We ran r²SCAN on a neutral In vacancy (site 2 of 4) in CaSc2In9 in P4/mmm (24-atom cell, from the pure elements) (remark: doubtful) and found that its formation energy is 0.85 eV. When AgHgSI in #51 is calculated with evGW@r²SCAN, the calculated band gap is 2.70 eV. In experiments on SrHfO3 (cubic perovskite, Pm-3m), the band gap is 6.1 eV. When SrHfO3 in #63 is calculated with HSE, the calculated widest gap near the Fermi level is 5.584 eV and the calculated gap between filled and empty levels is 5.584 eV. When neutral v_V in V2W in #227 (24-atom simulation cell, W-rich chemical potentials) is calculated with GGA-PBEsol, the formation energy is 2.76 eV. We ran GGA-PBEsol on Sc4GaGeC2 (11-20) in #187 (t_film = 4.9 Å) and found that its density of states within about 0.2 eV of the Fermi level is 0.294 states/eV per atom. When Ti5As2S in #55 is calculated with GGA-PBEsol, the density of states within about 0.4 eV of the Fermi level is 0.763 states/eV per atom. When In4GaAs2Sb3 in #119 is calculated with r²SCAN, the calculated gap between filled and empty levels is 0.000 eV. When Re substituting for Mn in MnPdCu4 in F-43m (1 in 4) is calculated with vdW-DF-cx, the density of states within about 0.4 eV of the Fermi level is 0.497 states/eV per atom, the spin polarisation near the Fermi level is -15.91 %, the net spin moment of the cell is 12.98 μB and the largest spin moment on one atom is 4.026 μB. When the (010) surface of SrLaIr2Ge4 in Amm2 (8.8 Å film) is calculated with r²SCAN, the mean distance to the nearest neighbour is 2.608 Å, the distance between the film's outermost nuclei is 7.218 Å and the shortest distance between two atoms is 2.371 Å. When the (100) surface of La2AgSn2 in P4/mbm (15.2 Å film) is calculated with r²SCAN+SOC, the work function is 2.77 eV. When the (001) surface of Ba3Au4Cu2 in C2/m (8.7 Å film) is calculated with GGA-PBEsol, the calculated band gap is 0.00 eV. We ran r²SCAN on V3WAl2C2 (11-20) in #156 (t_film = 4.4 Å) and found that its work function is 4.04 eV. We ran r²SCAN on neutral V_O (next to 2 Sc) in Ba3Sc2ZrO9 in #164 (30 atoms per supercell) and found that its mean outward shift of the defect site's first shell of neighbours is 0.208 Å and its largest shift of a host atom is 0.261 Å. When a neutral Te-on-Sb antisite in Bi2Sb2Te3 in R-3m (28-atom cell) is calculated with r²SCAN, the mean outward shift of the defect site's first shell of neighbours is 0.048 Å and the largest shift of a host atom is 0.117 Å. When Ba2CoB2O6 (010) in #12 (t_film = 7.9 Å) is calculated with r²SCAN (remark: not the ground state), the largest spin moment on one atom is 2.632 μB. When K2NaCrH6 (110) in #225 (t_film = 11.4 Å) is calculated with GAM, the net magnetic moment is 0.30 μB per atom. When ZnGeAs2 in #115 is calculated with optPBE-vdW, the density of states within about 0.4 eV of the Fermi level is 0.081 states/eV per atom. We ran HSE on PdPb2 in I4/mcm and found that its bulk modulus is 73 GPa. When Ti2Ni3Si4 (110) in #64 (t_film = 4.7 Å) is calculated with GGA-PBEsol, the calculated band gap is 0.00 eV. We ran r²SCAN+rVV10 on Ag substituting for Hg (next to 4 S) in Hg3Zn5S3Se5 in P3m1 (1 in 9) (remark: doubtful) and found that its net spin moment of the cell is 0.249 μB and its largest spin moment on one atom is 0.039 μB. We ran r²SCAN on Zn_Co in CsCl-type CoSi in #221 (with 12.5% zinc) and found that its lattice constant a is 2.789 Å, its mean distance from the doped site to its 8 nearest neighbours is 2.476 Å and its change in volume per atom is 2.845 %. We ran HSE on a (001)-oriented film of Ni2PtF8 (~8 Å thick, indexed on the ordered crystal's axes) (remark: not the ground state) and found that its largest spin moment on one atom is 1.773 μB. We ran LDA on Mg_Sn in chalcopyrite CdSnP2 in #122 (sublattice concentration 1/8) (remark: doubtful: it includes the strain energy of another functional's geometry) and found that its substitution energy is 0.66 eV. When TlHfS2Cl in #11 is calculated with MS1 (remark: doubtful), the mean electron effective mass is 0.86 electron masses. When FrCdP (100) in #129 (t_film = 9.0 Å) is calculated with N12-SX, the ionization potential is 3.01 eV. When Y2ZrP3 in I4/mmm is calculated with PET-OMat-S (machine-learned potential), the formation energy is -1.54 eV per atom. When Tl2RuCl2Br4 (001) in #12 (t_film = 11.7 Å) is calculated with HSE, the calculated band gap is 1.23 eV. When Pb_Bi in Zr6RhBi2 in #189 (sublattice concentration 1/6) is calculated with r²SCAN, the lattice constant a is 7.979 Å, the lattice constant c is 3.682 Å, the mean distance from the doped site to its 9 nearest neighbours is 3.060 Å and the change in volume per atom is -0.051 %. We ran GGA-PBEsol on Ca2Cu4SiGe (10-10) in #164 (t_film = 3.5 Å) and found that its surface energy is 1.45 J/m². We ran HSE on MoSn2O6 (001) in #136 (t_film = 14.6 Å) (remark: doubtful) and found that its electron affinity is 4.01 eV. We ran r²SCAN on Se substituting for Sb (site 2 of 8) in In3AlSb4 in R3m (12.5% Se) and found that its lattice constant a is 4.588 Å, its lattice constant c is 88.57 Å, its mean distance from the doped site to its 4 nearest neighbours is 2.758 Å and its change in volume per atom is -0.340 %. Experiment gives bulk Na4SnSe4 (tetragonal) a band gap of 2.17 eV (single crystal). We ran vdW-DF3-opt1 on Na4SnSe4 (001) in #114 (t_film = 10.9 Å) and found that its calculated band gap is 1.62 eV.